formula	symmetry	case	theory	lattice constant a [Å]	lattice constant c [Å]	mean distance from the doped site to its 3 nearest neighbours [Å]	change in volume per atom [%]
Cu$_{2}$Sb$_{4}$Sr$_{3}$Zn$_{2}$	P$\bar{3}$m1	Cd-for-Cu substitution (Cd$_{\mathrm{Cu}}$), on 1 of 8 sublattice sites	r2SCAN meta-GGA	4.552	16.48	2.770	1.146